When an O atom (bonded to 3 Ga; 2.96 Å from the defect) at an O vacancy (charge 0; the missing O was bonded to 2 Ga and 1 Zn; nearest metals Zn at 1.3 Å, Ga at 1.5 Å, Ga at 2.9 Å, Ga at 3.2 Å and Ga at 3.3 Å) in a-InGaZnO (In:Ga:Zn = 1:4:1) is calculated with r2SCAN (remark: not checked against measurements; a learned potential made the glass; with the core hole its sign may differ), the O 1s BE shift (initial state only) vs. mean O BE of the defect-free film is 0.71 eV and the change in the atom's initial-state O 1s binding energy on introducing the defect is 0.04 eV.

When substitutional lanthanum on the zinc site in ZnInGaO4 (indium gallium zinc oxide) (space group R3m) (ordered host, 1×10²⁰ defects per cm³ in charge state +1, excluding free-carrier scattering) is calculated with r2SCAN + T-matrix and Boltzmann transport (remark: this method missed its lab check on dopants that give free carriers; the defect's scattering is probably a little low; the real, disordered material conducts heat much less well), the κ_L ∥ c at 300 K is 9.55 W/(m K).

We ran r2SCAN on beryllium in place of an molybdenum atom in amorphous MoN (averaged over the different sites) (remark: not checked against measurements; a learned potential made the glass) and found that its substitutional energy with respect to bulk beryllium and bulk molybdenum is -0.01 eV.

We ran PBEsol on r2SCAN geometries on Rh migration by the vacancy mechanism in HfB2 (space group P6/mmm) (on Hf's site, paired with a vacancy of Hf, rich limits set by the pure elements or spontaneous vacancies, ignoring other compounds) (remark: the same calculation in r2SCAN missed its lab check; may not be converged with the cell's size; diffusion in real samples may be far faster) and found that its diffusion activation energy at the equilibrium vacancy concentration under Hf-rich conditions is 9.79 eV and its diffusion activation energy at the equilibrium vacancy concentration under B-rich conditions is 6.55 eV.

When the reaction O-H* + SnEt4 → O-SnEt3* + C2H6 (first ligand exchange) on hydroxylated rutile SnO2(110) with 4.7 terminal and 4.7 bridging OH groups per nm² (surface supercell of 1.29 nm²) is calculated with HSE06-D3(BJ)//r2SCAN+rVV10 (remark: not checked against measurements; other bonds change too; sensitive to the slab's thickness), the reaction energy from separated reactants to separated products is -1.29 eV, the reaction energy ΔE, separated reactants → adsorbed products (before desorption) is -1.54 eV and the desorption energy E_des (gaseous product) is 0.25 eV.

We ran r2SCAN+rVV10//rev-vdW-DF2 on Al(CH3)2F adsorbed on Pt(111) (remark: the same calculation in rev-vdW-DF2 missed its lab check on binding energies; a bond is so stretched that an adsorbate may be little more than its pieces) and found that its adsorption free energy in the harmonic approximation at 200 °C and 10 Pa is -1.48 eV, its adsorption free energy in the harmonic approximation at 300 °C and 10 Pa is -1.19 eV and its adsorption free energy in the harmonic approximation at 400 °C and 10 Pa is -0.91 eV.

When a Ga atom (bonded to 5 O at 1.84 to 2.06 Å) in a-In-Ga-O (cation ratio In:Ga = 2:1) (quenched, defect-free, sample ID 6) is calculated with HSE06 on r2SCAN geometries (remark: such values missed their lab check; a learned potential made the glass), the ⁷¹Ga C_Q is 14.1 MHz.

When substitutional germanium on the boron site in TiB2 (titanium diboride) (space group P6/mmm) (Δμ_i ≤ 0 and vacancy E_f ≥ 0 as the only bounds on the rich limits, no limits from other compounds) is calculated with optB86b-vdW on r2SCAN geometries (remark: not checked against measurements; may not be converged with the cell's size), the heat of solution of bulk germanium at the Ti-rich limit is 2.72 eV and the heat of solution of bulk germanium at the B-rich limit is 4.37 eV.

When Os migration by the vacancy mechanism in TaN (space group P-6m2) (on Ta's site, paired with a vacancy of Ta) is calculated with PBEsol on r2SCAN geometries (remark: the same calculation in r2SCAN missed its lab check), the activation energy of diffusion at a fixed vacancy concentration is 2.67 eV.

When an O atom (bonded to 4 In; 2.96 Å from the defect) at an O vacancy (charge 0; the missing O was bonded to 3 In; nearest metals In at 1.7 Å, In at 1.8 Å, In at 2.1 Å, In at 3.5 Å and In at 3.8 Å) in amorphous In-Zn oxide (In:Zn = 5:1) is calculated with r2SCAN (remark: such values missed their lab check; a learned potential made the glass; it may ionize in a larger cell), the electric quadrupole coupling constant C_Q of the O-17 nucleus is 2.43 MHz and the asymmetry parameter η of the electric field gradient tensor is 0.33.

We ran ωB97M-V/C-PCM//B3LYP-D4 on the aqueous oxidation of the Ge-H bond of GeH2(GeH3)-H (a cluster model of germanium) by H2O2 with HCl (3 further explicit waters, etchant at 1 mol/L, its parts already together, one-step oxidation) (remark: this method missed its lab check; B3LYP-D4 and ωB97M-V disagree, so the saddle may be misplaced; probably too high, as this functional overestimates saddles with a long O-O bond; ωB97M-V's barriers for Ge and SiGe are far above those from measured etch rates) and found that its Δ‡G at 25 °C (greatest increase from the reactants or any preceding local minimum) is 136.5 kJ/mol and its decadic logarithm of the Eyring–Polanyi rate per bond in s⁻¹ at 25 °C with the pre-formed etchant complex at 1 mol dm⁻³ is -11.1.

When a 2-atom Mn cluster on Si(111), with one CH3 on each top Si atom (unreacted with the surface) is calculated with PBEsol (remark: the same calculation in r2SCAN+rVV10 missed its lab check; may include a change of the surface itself; an atom lies within the surface; rests on an intact structure that is metastable against reacting with the surface; the program warned about an electronic state; the flat form isn't level), the ΔE(upright or heaped − flat-lying) is -0.59 eV.

When substitutional arsenic on the zirconium site in baddeleyite (zirconium oxide) (spin state with total moment 1 μB for defect charge -2 and 0 μB for defect charge -3) is calculated with DD-r2SCAN + one-dimensional multiphonon theory with HSE06 coupling (remark: one charge is never the lowest (negative U); the same atoms are lower as another defect; a lower electronic state was found; such values missed their lab check badly, and real capture can be far faster), the σ_n (direct multiphonon, 300 K, q = -2) is 3.5e-18 cm².

We ran RPBE//r2SCAN+rVV10 on the reaction Ba* + 2 F* + 2 H(Me2amd)(g) → Ba vacancy + Ba(Me2amd)2(g) + 2 HF(g) (Me2amd = N,N'-dimethylacetamidinate) at a top Ba atom (originally bonded to 7 F) on BaF2 surface with (111) orientation (cell area 1.48 nm²) (remark: r2SCAN+rVV10 missed its lab check on which materials etch) and found that its ΔE_rxn per atom removed (overall reaction) is 5.96 eV.

When gaseous WF5(NiPr2)⁺ (doublet, cation of: (diisopropylamido)pentafluorotungsten) is calculated with ωB97X-D3(BJ) (remark: the ion is at best metastable), the maximum F–W–N valence angle is 176 °.

When the aqueous cleavage of the Y-O bond of Y(OH)2(H2O)-OSi(OH)3 (a cluster model of a silicate of Y) by acid hydrolysis with H3O⁺ (extra explicit H2O: 3, etchant: 1 mol/L, reaction type: hydrolysis) is calculated with PBE0-D3(BJ)/SMD//B3LYP-D4 (remark: this method missed its lab check; includes the metal's uptake of water; the metal may hold too few waters; forms with a further bridge, which can be much lower, were left out), the G(product complex) − G(separated reactants) at 25 °C is -70.7 kJ/mol.

When 5-atom In cluster on the Ir(111) surface (before reaction with the surface) is calculated with r2SCAN+rVV10 (remark: this method missed its lab check), the ΔE(upright or heaped − flat-lying) is 1.08 eV.

When one Au adatom at the A step of Pd(111), the step with a square microfacet is calculated with transition-state theory on r2SCAN+rVV10 with PBEsol's prefactor (remark: this method missed its lab check on barriers; the slab's magnetism may be an artefact), the k_edge per path for hopping along the step foot (T = 25 °C) is 560000 s⁻¹, the k_edge per path for hopping along the step foot (T = 100 °C) is 1.2e+07 s⁻¹, the k_edge per path for hopping along the step foot (T = 250 °C) is 4e+08 s⁻¹ and the k_edge per path for hopping along the step foot (T = 400 °C) is 2.8e+09 s⁻¹.

When an O atom (bonded to H and O, and to Al of the surface) of intact adsorbed H2O2 on amorphous Al2O3 with 7.2 F atoms/nm² (adsorbed at an areal density of 0.90/nm²) is calculated with PBEsol ΔSCF on r2SCAN+rVV10 geometries (remark: not checked against measurements; one small patch, and a learned potential made the glass; the surface is metastable, as it has a lower form; a bond of the surface opens; less sure, as electrons probably drifted into a level that the hole pulls down), the O 1s BE shift (ref. O bound to H and O in H2O2 gas) is 1.34 eV.

When the silicon–boron complex (Si_{Al}–B_{Al}) in AlN (aluminum nitride) (charge 0, spin 1/2, about C1 symmetry, nucleus: Al with 4 N at 1.88 to 1.93 Å, 2.48 Å from the atom with the most spin) is calculated with PBEsol on HSE06 geometries, the aluminum-27 nuclear quadrupole coupling eQV_zz/h is -2.25 MHz and the Voronoi spin population of the atom is 0.064 electrons.

We ran optB88-vdW//rev-vdW-DF2 on an adlayer of iPr-amd on Al/Cu-terminated η2-CuAl(001) (axes b < c < a) (1.48 nm² cell, iPr-amd: N,N'-diisopropylacetamidinate) (remark: not checked against measurements) and found that its average formation energy per adsorbate at a coverage of 0.7 nm⁻², relative to gas-phase CH4, NH3 and H2 is 4.23 eV, its average formation energy per adsorbate at a coverage of 1.4 nm⁻², relative to gas-phase CH4, NH3 and H2 is 4.16 eV and its average formation energy per adsorbate at a coverage of 2.0 nm⁻², relative to gas-phase CH4, NH3 and H2 is 4.70 eV.

When Li migration by the vacancy mechanism in HfC (space group Fm-3m) (on Hf's site, paired with a vacancy of Hf) is calculated with PBEsol on r2SCAN geometries (remark: the same calculation in r2SCAN missed its lab check), the activation energy of diffusion at a fixed vacancy concentration is 2.16 eV.

We ran a mean-field microkinetic model on optB88-vdW//rev-vdW-DF2 (worse than guessing on published processes) on thermal ALD of CoSi on Co/Si-terminated CoSi(100) from CoCl2, then SiH3CH3 (doses: 10 Pa for 2 s then 100 Pa for 10 s, with 5 s purges) (remark: this model missed its lab check; growth may be false or begin too cold, as the functionals may put it too far downhill; growth from the precursor alone may be false; some by-products' volatility is assumed; saturation is unsure, as dense layers rebuild the surface; self-limited growth, off the film's composition, with solid C favoured; not yet steady) and found that its net Co growth per cycle at 200 °C is 4.6 atoms/nm² and its net Si growth per cycle at 200 °C is 9.1 atoms/nm².

We ran BEEF-vdW on rev-vdW-DF2 geometries on an ordered monolayer of the thiol C12H10S (R-SH → RS* + ½ H2, R = biphenyl-4-yl) on (111) face of bare nickel (remark: not checked against measurements; a small difference, which magnifies errors) and found that its ΔE per added molecule (3.21 → 3.85 molecules/nm², ΔE < 0 favorable) is -1.5 eV and its ΔE per added molecule (3.85 → 4.81 molecules/nm², ΔE < 0 favorable) is -0.9 eV.

When the reaction Mo(CH2CHCH2)Cp(CO)2* + O* → Mo(CH2CHCH2)(CO)2* + cyclo[CH(O)CHCHCHCH]* on Mo(111) is calculated with r2SCAN+rVV10//rev-vdW-DF2 (remark: this method puts whole depositions too far uphill), the ΔE_rxn (species adsorbed separately) is 0.40 eV.

When the aqueous cleavage of the Hf-O bond of Hf(OH)3-OAl(OH)2(H2O) (a cluster model of doped or mixed HfO2) by HF2⁻ (3 further explicit waters, etchant at 1 mol/L, a path on which the metal first binds the new group) is calculated with LC-ωPBE-D3(BJ)/SMD//B3LYP-D4 (remark: this method missed its lab check; the change with temperature is unreliable; the metal has fewer neighbors than in many solids, so may react far more easily than its film; the metal may hold too few waters; ωB97M-V's barriers on metals are below measured ones; forms with a further bridge, which can be much lower, were left out), the common logarithm of the transition-state theory (TST) rate per bond per second in 1 molar etchant at 80 °C is 6.3.

We ran LAK on r2SCAN geometries on a Ga atom (bonded to 4 O; 3.60 Å from the defect) at an O vacancy (charge +2; the missing O was bonded to 2 Ga and 1 Zn; nearest metals Ga at 2.0 Å, Ga at 2.3 Å, Zn at 2.5 Å, Ga at 3.1 Å and Ga at 3.4 Å) in a-Ga-Zn-O (cation ratio Ga:Zn = 2:1) (remark: such values missed their lab check; a learned potential made the glass; includes a lasting rearrangement of the glass) and found that its ⁷¹Ga C_Q is 24.2 MHz.

We ran r2SCAN+rVV10 on the band of the torsion of OH bonded to Hf (mixed with the Hf-O stretch of OH bonded to Hf; motion of the slab's own bonds; 2 modes per cell) at the reacting site before the step O-H* + MoF6 → O-MoF5* + HF on hydroxylated monoclinic HfO2(-111), with 2.3 terminal OH and 2.3 bridging OH per nm² (1.3 nm² cell) (remark: such values missed their lab check in r2SCAN+rVV10; other bonds also changed, which the equation doesn't show; less sure, as it couples to atoms that were held) and found that its mean harmonic wavenumber weighted by IR intensity is 535 cm^-1 and its vibrational wavenumber in the harmonic approximation with hydrogen exchanged for deuterium is 453 cm^-1.

We ran r2SCAN on a Zn atom (bonded to 6 O; to 5 O without the defect; 3.75 Å from the defect) at interstitial H (charge -1; as a hydroxyl; nearest metals Ga at 2.3 Å, In at 2.6 Å, In at 2.8 Å, In at 2.8 Å and Ga at 3.0 Å) in a-InGaZnO (In:Ga:Zn = 3:1:2) (remark: not checked against measurements; a learned potential made the glass; it may ionize in a larger cell; metals trap two of the electrons, and in HSE06 such forms are almost never as stable as charge +1; without the cell's charged background, about 0.2 eV higher per unit of positive charge; with the core hole its sign may differ) and found that its Zn 1s BE shift (initial state only) vs. mean Zn BE of the defect-free film is -0.14 eV and its change in the atom's initial-state Zn 1s binding energy on introducing the defect is 0.02 eV.

When 4H-SiC:Ti (P63mc, 1.56% of Si sites, [Ti] = 7.6×10²⁰ cm⁻³) (dopants: neutral and periodic, site: quasi-cubic, neighbors: 4 C, lattice: undoped r2SCAN, site symmetry: 3m, SOC: off) is calculated with LAK on r2SCAN geometries (remark: not checked against measurements; another form is close in energy, and other methods may prefer it), the mean energy of the second-lowest Ti d level in the conduction band relative to the VBM is 4.05 eV, the lower edge of the second-lowest Ti d resonance in the conduction band relative to the valence band maximum is 3.87 eV, the upper edge of the second-lowest Ti d resonance in the conduction band relative to the VBM is 4.34 eV, the electron filling of the second-lowest Ti d-derived level in the conduction band is 0.0 % and the Ti projection of the second-lowest Ti d-like band in the CB is 36 %.

We ran ωB97X-D3(BJ) on the metathesis reaction TaHI4 + AlH3 → TaH2I3 + AlH2I in the gas phase and found that its molar entropy of the transition structure for elementary step 2 of 2 on the singlet PES relative to the separated reactants (298 K, 1 bar) is -160.4 J/(mol K) and its ZPE contribution to ΔH‡ referenced to infinitely separated reactants (singlet channel, step 2 of 2) is 11.0 kJ/mol.

When a (0001) slab in vacuum with 6 cation layers cleaved from bulk wurtzite GaN (space group P6_3mc) (2×2 slab, positive and negative faces covered with OH⁻ and H⁺, respectively, at 2 per 35 Å² each) is calculated with r2SCAN+rVV10 (remark: not checked against measurements), the average bond length of 3-fold coordinated N at the negative polar surface is 1.86 Å, the average partial charge (Bader) of N with cation coordination number 3 at the negative polar surface is -1.56 e, the mean bond distance to the cations for 3-coordinate NH on the negatively polarised face is 1.95 Å and the average Bader charge q_B of NH bridging 3 cations on the negatively polarised face is -1.08 e.